Calculations on tungsten replacing titanium in rutile TiO2 (P4_2/mnm) (charge 0, spin 1, about Cs symmetry, nucleus: Ti with 6 O at 1.88 to 2.01 Å, 2.89 Å from the atom with the most spin) with DD-PBE0 on HSE06 geometries (remark: hardly checked against measurements for such a metal; much of the isotropic part may be the PAW potential's error; the orbital term is left out, and may be large) yield an isotropic HFCC of titanium-47 of 1.06 MHz.